First-principles data

Calculations on a normal Si–Si bond carrying an added O atom close to the Si(001)/SiO2 interface (d_int = 0.2 Å (in a-SiO2, from interface #2)) with DFT-HSE06 (remark: one site in one model; not checked against measurements) yield a binding energy of O relative to a free O atom (positive if bound), charge state 0 before and after binding of 6.76 eV, an E_bind (isolated O atom reference, EF = E_VBM(Si), > 0 if bound) of 6.76 eV, an O detachment energy to a free atom (electron chemical potential at Si midgap, positive if bound) of 6.76 eV and an Eb vs. free O atom (EF = EC of Si, positive if bound) of 6.76 eV.